monoclinic hafnium oxide, O-O pair (O_{i}–O_{i}), charge +1, spin 1/2, about C1 symmetry, nucleus: Hf with 8 O at 2.04 to 2.82 Å, 2.82 Å from the atom with the most spin; HSE06 hybrid DFT (remark: the isotropic part lacks core polarization); ¹⁷⁷Hf Fermi contact hyperfine interaction: 5.39 MHz; ¹⁷⁷Hf dipolar HFC A_dip (A∥ = A_iso + 2A_dip): 2.10 MHz
HfZrO4 (Pc), interstitial H next to interstitial O, polar orthorhombic phase, Hf and Zr in alternate (001) planes, charge 0, spin 1/2, about C1 symmetry, nucleus: Hf with 8 O at 2.10 to 2.64 Å, 2.13 Å from the atom with the most spin; HSE06 hybrid DFT (remark: this charge is never the stable one; the isotropic part lacks core polarization); ¹⁷⁷Hf Fermi contact hyperfine interaction: -12.1 MHz; ¹⁷⁷Hf dipolar HFC A_dip (A∥ = A_iso + 2A_dip): 0.60 MHz